Simulation summary

At the r2SCAN+rVV10 level, TaTe4 (100) grown on CuAu3 (111) shows a work of separation of 0.948 J/m^2, a shortest film–substrate distance of 2.55 Å and a work function difference (TaTe4 minus CuAu3) of -0.376 eV. At the r2SCAN+rVV10 level, Sr3P2O8 (01-15) grown on SrZn2As2 (10-11) shows a work of separation of 0.646 J/m^2, a shortest film–substrate distance of 2.08 Å and an interface dipole Δ of -0.307 eV. According to r2SCAN+rVV10, P41212 SiO2(101) on R-3m Sr3V2O8(0001) has a work of separation of 2.14 J/m^2, a shortest film–substrate distance of 1.59 Å and an interface dipole Δ of 5.39 eV. According to r2SCAN+rVV10, LiTa3O8 (010) grown on rhombohedral Al2O3 (01-12) has a work of separation of 2.31 J/m^2, a shortest film–substrate distance of 1.86 Å and an interface dipole Δ of 0.130 eV. At the r2SCAN+rVV10 level, MoSi2 (101) grown on InN (10-10) (remark: this method failed a lab check: work of separation) shows a work of separation of 2.34 J/m^2. At the r2SCAN+rVV10 level, R-3m Bi(01-12) on P63/mmc Hf(0001) shows a work of separation of 2.48 J/m^2, a shortest film–substrate distance of 3.03 Å and a work function difference (Bi minus Hf) of -0.519 eV. At the r2SCAN+rVV10 level, Ru2Si (010) grown on Gd2Sn2O7 (110) (remark: this method failed a lab check: work of separation) shows a work of separation of 1.21 J/m^2. At the r2SCAN+rVV10 level, WSe2 (0001) grown on K3As (0001) shows a work of separation of 0.353 J/m^2, a shortest film–substrate distance of 3.37 Å and an interface dipole Δ of 1.76 eV. At the r2SCAN+rVV10 level, NiAl (110) bonded to rock salt-type VN (110) shows a work of separation of 3.13 J/m^2, a min(W_sep, 2γ_metal) of 3.13 J/m^2, a contact angle θ of 55.5 ° and a metal–substrate distance of 1.94 Å. According to r2SCAN+rVV10, NbC (100) grown on In (110), coincidence cell 4 has a work of separation of 1.09 J/m^2, a shortest film–substrate distance of 2.42 Å and a work function difference (NbC minus In) of -0.354 eV. According to r2SCAN+rVV10, CeO2 (110) grown on SrCN2 (01-12) has a work of separation of 1.55 J/m^2, a shortest film–substrate distance of 2.51 Å and an interface dipole Δ of -0.336 eV. At the r2SCAN+rVV10 level, BaZrO3 (100) grown on Sr3As4 (110) shows a work of separation of 0.957 J/m^2, a shortest film–substrate distance of 2.54 Å and an interface dipole Δ of -0.647 eV.